Calculations on the (3 1 -2) surface of TaNd4N5 (C2/m) with DFT-r2SCAN yield a workfunction of 1.84 eV.